First-principles data

ωB97M-V/SMD//B3LYP-D4 predicts that the intermediate formed during Si–N scission of Si(CH₂SiH₃)(OH)₂-NHSiH₃ (SiCN model cluster) by H₂F₃⁻ in water (3 further explicit waters, etchant at 1 mol/L, associative path; at this point: adduct) has a Wiberg bond order between the central Si and the leaving N of 0.35, an IAO charge on the central Si atom of 1.80 e, an IAO charge on the leaving N of -0.95 e and a Wiberg bond order (WBO) of the new silicon–fluorine bond of 0.51. r2SCAN predicts that Ga on As's site next to Si on As's site in zinc-blende GaAs (F-43m) (charge -1, Cs symmetry, local vibrational mode: the 2nd highest of 3) (remark: the structure may be metastable in r2SCAN; a nearby empty level may soften the modes too much) has a harm. freq. of 374 1/cm, an ω_harm (64-site cell, 1 k-point) of 378 1/cm and a harmonic wavenumber for ²⁸Si → ³⁰Si isotopic substitution at the Si atom of the defect of 364 1/cm. r2SCAN+rVV10 predicts that the reaction Ge-O-H* + Sn(NMe2)4 → Ge-O-Sn(NMe2)3* + HNMe2 (next cycle's ligand exchange; following O-H* + GeCl4 → O-GeCl3* + HCl and then O-GeCl3* + H2O → O-GeCl2(OH)* + HCl and then O-GeCl2(OH)* + H2O → O-GeCl(OH)2* + HCl and then O-GeCl(OH)2* + H2O → O-Ge(OH)3* + HCl; the grafted Ge is bonded to one O of the surface) on α-cristobalite SiO₂(101) at a hydroxyl coverage of 4.9 nm⁻² (one OH per silanol Si) (A_cell = 1.63 nm²) has a ZPVE correction to ΔE‡ referenced to the adsorbed reactants of -0.09 eV, a zero-point vibrational energy (ZPVE) correction to the transition state energy with respect to the isolated reactants of -0.08 eV, a zero-point correction to the adsorption energy of the unreacted molecule of 0.02 eV and a zero-point vibrational energy (ZPVE) correction to the energy of reaction, from separated reactants to separated products of -0.01 eV. DD-RSH-CAM gives a calcium substitutional on arsenic in alpha-As₂Te₃ (at the 4i position with 3 Te nearest neighbours at 2.67 Å on average) (remark: this method missed its lab check) a maximum stable charge state of 0.00 e and a lowest value of q among the stable charge states of -1 e. binary-encounter-Bethe (BEB) theory on G0W0 levels//ωB97X-D3(BJ) gives gaseous SbCl2(OEt) (name: dichloro(ethoxo)antimony) (remark: not checked against measurements) an electron kinetic energy at the ionisation cross-section peak (E_peak) of 70 eV. PBEsol on HSE06 geometries gives a defect pair of a lanthanum substitutional on aluminum and a carbon substitutional on aluminum in α-Al₂O₃ (charge -2, spin 1/2, about C1 symmetry, nucleus: Al with 6 O at 1.78 to 2.05 Å, 2.8 Å from the atom with the most spin) (remark: the isotropic part lacks core polarization) a ²⁷Al Fermi contact coupling A_iso of 42.4 MHz and a ²⁷Al anisotropic hyperfine constant b (A∥ = a + 2b) of 3.08 MHz. HSE06 predicts that a defect pair of a scandium substitutional on zirconium and a niobium substitutional on zirconium in monoclinic ZrO₂ (charge +1, spin 1/2, about C1 symmetry, nucleus: Zr with 7 O at 2.04 to 2.27 Å, 2.18 Å from the atom with the most spin) (remark: a lower, rearranged state exists; the isotropic part is numerically unsure by about 3 MHz; the isotropic part lacks core polarization) has an A(⁹¹Zr) principal value (smallest in magnitude) of 9.80 MHz, an intermediate-magnitude principal value of the ⁹¹Zr hyperfine tensor of 10.4 MHz and a ⁹¹Zr principal hyperfine coupling constant of largest magnitude of 11.6 MHz. r2SCAN gives an H atom (neighbours In at 1.82 Å (which has 5 O), In at 1.90 Å (5 O); nearest O at 2.50 and 2.66 Å) at interstitial H (charge -1; as H on metal; nearest metals In at 1.8 Å, In at 1.9 Å, Zn at 2.2 Å, Zn at 3.5 Å and In at 3.5 Å) in amorphous indium-zinc oxide (5:1 In:Zn) (remark: such values missed their lab check, which had only other elements; a learned potential made the glass; usually not the lowest form at this charge) a ²H quadrupole coupling constant C_Q of 0.065 MHz and an EFG tensor asymmetry of 0.27. PBEsol ΔSCF on r2SCAN+rVV10 geometries gives an O atom (in C11H10Co2O5; bonded to C, and to Hf of the surface; one of 2 alike) of the adsorbed product of the step CCTBA → CO* + C11H10Co2O5* (CCTBA dissociates at its Co-C bond) on bare, unpassivated (1̄11) surface of the monoclinic polymorph of HfO₂ (θ = 0.76 nm⁻²) (remark: not checked against measurements; the product may have lower forms; less sure, as electrons probably drifted into a level that the hole pulls down) a core-level O 1s binding-energy shift (relative to O bonded to C in gaseous CCTBA) of -0.54 eV. PBEsol gives the band of the La-O stretch of O bonded to Hf and three La (mixed with the La-O stretch of OH bonded to three La; the lower in wavenumber of 2 such; one mode per cell) at the reacting site after the step O-H* + O-HfCl3* → (O)2HfCl2* + HCl (earlier: HfCl4 binds at O-H and loses Cl as HCl) on hydroxylated (0001) surface of hexagonal La₂O₃ with 10.0 OH groups per square nanometer (1.2 nm² per periodic cell) (remark: not checked against measurements; one of several forms of this termination; the product may have lower forms; less sure, as it couples to atoms that were held) an out-of-plane IR intensity per cell of 0.4 km/mol. r2SCAN-D4/SMD//B3LYP-D4 gives Si–O bond cleavage in SiF₃-OSiH₃ (a cluster model of SiO₂) by F⁻ in aqueous solution (3 additional explicit water molecules, 1 M etchant, associative mechanism) (remark: this method missed its lab check; the change with temperature is unreliable) a log10 of the reaction rate per bond in 1/s from the Eyring equation at 80 °C with 1 M etchant of 7.8. r2SCAN predicts that V_O–F complex near the a-Al₂O₃/a-SiO₂ interface (5.2 Å from interface 1 on the amorphous Al₂O₃ side) (remark: one site in one model; one charge is only metastable; the glass itself may hold the carrier; includes a wider rearrangement of the stack; the same calculation in HSE06 missed its lab check) has a thermodynamic transition level ε(+1/0) relative to the valence band maximum of amorphous Al₂O₃ of 4.81 eV. LAK on r2SCAN geometries predicts that an O atom (bonded to 1 In and 2 Ga; 2.96 Å from the defect) at an O vacancy holding one H (charge +1; as H on metal; the missing O was bonded to 1 In and 2 Ga; nearest metals Ga at 1.9 Å, In at 2.2 Å, Ga at 2.4 Å, Ga at 2.9 Å and Ga at 3.5 Å) in amorphous In-Ga oxide (In:Ga = 1:1) (remark: such values missed their lab check; a learned potential made the glass) has an electric quadrupole coupling constant C_Q of the O-17 nucleus of 4.79 MHz. PBE0-D3(BJ)//ωB97X-D3(BJ) gives the gas-phase ligand exchange SiH2(OCH3)2 + AlH3 → SiH3OCH3 + AlH2(CH3O) (remark: not checked against measurements; the saddle lies below the separated products) an activation enthalpy at 298 K relative to the separated reactants on the singlet surface of -60.2 kJ mol⁻¹. HSE06 predicts that a defect pair of an yttrium substitutional on hafnium and a titanium substitutional on hafnium in zircon-type HfSiO₄ (charge 0, spin 1/2, about C1 symmetry, nucleus: Ti with 8 O at 1.96 to 2.57 Å, part of the defect, 2.18 Å from the atom with the most spin) (remark: transition-metal guests' couplings missed their lab check) has a smallest-magnitude principal value of the ⁴⁷Ti hyperfine tensor of 3.82 MHz, an intermediate-magnitude principal value of the ⁴⁷Ti hyperfine tensor of 4.00 MHz, a principal value of A(⁴⁷Ti) with the largest magnitude of 4.42 MHz and a core spin-polarisation contribution to the ⁴⁷Ti Fermi contact term of -1.14 MHz. HSE06 on r2SCAN geometries gives a Zn atom (bonded to 4 O; 3.29 Å from the defect) at an O vacancy with one H 4.1 Å away (charge -1; as H on metal; the missing O was bonded to 2 In and 2 Zn; the metals nearest to the vacant site are Zn at 1.6 Å, In at 1.8 Å, In at 2.5 Å, In at 3.1 Å and Zn at 3.3 Å) in amorphous indium-zinc oxide (1:1 In:Zn) (remark: such values missed their lab check; a learned potential made the glass; metals trap two of the electrons, and in HSE06 such forms are almost never as stable as charge +1) a ⁶⁷Zn quadrupole coupling constant (C_Q) of 27.8 MHz.